Simulation summary

Compound  Case  Functional  Remark  Result
tetragonal perovskite BaTiO3  point defect C_O, on the 2c site with 2 Ti neighbours at a mean 1.99 Å  HSE06  the perfect host is probably unstable at 0 K  distance between C and its nearest neighbor O in the +6 charge state 1.28 Å; magnitude of the C displacement from its lattice site for defect charge +6 2.52 Å
zircon-type ZrSiO4  point defect C_i  HSE06  -  distance between C and its nearest neighbor O in the +4 charge state 1.38 Å; distance between C and its nearest neighbor O in the +2 charge state 1.23 Å; distance between C and its nearest neighbor O in the 0 charge state 1.27 Å; distance between C and its nearest neighbor O in the -1 charge state 1.37 Å; distance between C and its nearest neighbor O in the -2 charge state 1.47 Å